DFT results

B2GP-PLYP-D3(BJ)//ωB97X-D3(BJ) gives electron attachment to an isolated Zn(NH2)2 molecule with dissociation into neutral Zn(NH2) and the NH2⁻ anion (remark: not checked against measurements) a thermochemical threshold at 0 K of 2.95 eV.

r²SCAN+rVV10 predicts that initially clean AlN(10-10) with 1.1 nm⁻² of N replaced, each by 3 F (lateral cell area of 0.93 nm²) has a mean Bader charge per added fluorine atom bonded to 1 Al of -0.89 e and a mean F-Al bond length for added fluorine bonded to 1 Al of 1.660 Å.

optB88-vdW//r²SCAN+rVV10 predicts that the reaction Hf(NMe2)4 → C8H23HfN4* + H* (by C-H scission; Hf(NMe2)4 = tetrakis(dimethylamido)hafnium) at a full inhibitor layer of ethanol (bound by EtOH → C2H5O* + ½ H2; 4.7 per nm²), less one molecule per cell, on bare Cu(111) slab (lateral cell area: 1.48 nm²) (remark: not checked against measurements; the inhibitors move aside, over an unknown barrier) has a ΔE_rxn (separated reactants → adsorbed products) of 0.10 eV.

binary-encounter-Bethe (BEB) theory on Hartree-Fock orbitals with an ωB97M-V threshold predicts that gaseous GaH3(NMe3) (name: trihydrido(trimethylamine)gallium) (remark: not checked against measurements) has a total electron-impact ionization cross section at 10 eV of 0.0680 Å², a total electron-impact ionization cross section at 12 eV of 0.812 Å², a total electron-impact ionization cross section at 15 eV of 2.05 Å², a total electron-impact ionization cross section at 20 eV of 5.07 Å², a total electron-impact ionization cross section at 30 eV of 9.67 Å² and a total electron-impact ionization cross section at 50 eV of 13.5 Å².

r²SCAN+rVV10 predicts that 1H-WSe2 monolayer, free-standing, with one top-side Se point vacancy and one Nb atom (at its adsorption site for approach from above) (remark: this method missed its lab check) has a z (mid-plane of the sheet = 0) of 1.98 Å.

transition-state theory with Eckart tunneling on r²SCAN-D4//ωB97X-D3(BJ) gives the gas-phase reaction MoH2Cp2 + HOSiH2OSiH2OH → MoH(OSiH2OSiH2OH)Cp2 + H2 (path: proton relay through the neighboring OH; second reactant: a molecular model of a pair of neighbouring silanols; surface modeled: silica) (remark: not checked against measurements; the direct proton transfer may be lower) a log₁₀ of the rate coefficient in cm³ molecule⁻¹ s⁻¹ at 100 °C in the high-pressure limit of -36.4, a log₁₀ of the rate coefficient in cm³ molecule⁻¹ s⁻¹ at 200 °C in the high-pressure limit of -32.2, a log₁₀ of the rate coefficient in cm³ molecule⁻¹ s⁻¹ at 300 °C in the high-pressure limit of -29.4 and a log₁₀ of the rate coefficient in cm³ molecule⁻¹ s⁻¹ at 400 °C in the high-pressure limit of -27.4.

PBEsol (partly with r²SCAN force constants) + T-matrix and Boltzmann transport predicts that B_Ge in zincblende Ge0.5Si0.5 (F-43m) (ordered cell, defect charge -1, scattering by free carriers not included) (remark: the same calculation in r2SCAN missed its lab check on dopants that give free carriers; the real, disordered material conducts heat much less well) has a defect concentration at which κ_latt(300 K) is 10% below its defect-free value of 1.3e+19 cm^-3 and a defect concentration at which κ_latt(300 K) is 50% below its defect-free value of 1.9e+20 cm^-3.

scalar-relativistic r²SCAN predicts that an isolated S⁰–As⁰ atom pair (lowest of the calculated electronic states) has a HOMO energy at 0.5 Å of -2.37 eV, a HOMO energy at 0.6 Å of -2.93 eV, a HOMO energy at 0.7 Å of -2.48 eV, a HOMO energy at 0.8 Å of -2.40 eV, a HOMO energy at 0.9 Å of -2.43 eV and a HOMO energy at 1 Å of -2.49 eV.

DD-PBE0 predicts that two H trapped at one O vacancy in amorphous In–Ga–Zn–O with an In:Ga:Zn cation ratio of 10:1:1 (remark: a learned potential made the glass; not checked against measurements) has a site-to-site standard deviation of the H incorporation energy into the vacancy from H2 gas, per H, q = 0 (empty) and q = 0 (filled), EF at the CBM of 0.23 eV and a site-to-site standard deviation of the H incorporation energy into the vacancy from H2 gas, per H, q = +2 (empty) and q = 0 (filled), EF at the CBM of 0.37 eV.

r²SCAN on r²SCAN+rVV10 geometries gives a free-standing (011) slab of polar orthorhombic (Pca21) ZrO2 with 16 cation layers (c as the polar axis, unpassivated, surface polarity assigned as cleaved) (remark: not checked against measurements) an energy of the uncleaved crystal above the bulk monoclinic phase (space group P21/c) of 50.0 meV per cation.

HSE06 predicts that Na_Ge in rutile GeO2 (μi = μi(pure element) for every species) (remark: not checked against measurements) has a defect formation energy E^f for a mid-gap Fermi level of 6.32 eV, a preferred defect charge q with the electron chemical potential at mid-gap of -3 e, an energy of formation for net charge -1 with the electron chemical potential at the VBM of 9.44 eV, an energy of formation for net charge -2 with the electron chemical potential at the VBM of 10.62 eV and an energy of formation for net charge -3 with the electron chemical potential at the VBM of 12.03 eV.

HSE06+rVV10 on r²SCAN+rVV10 geometries gives a single Ti adatom on free-standing monolayer h-BN with one B monovacancy under 2% biaxial tensile strain (adatom binding site, substrate supercell of 71 atoms) an E_HOMO vs. vacuum level on the side with the atom of -4.42 eV and a lowest unoccupied molecular orbital (LUMO) energy with respect to the vacuum on the atom's side of the sheet of -1.58 eV.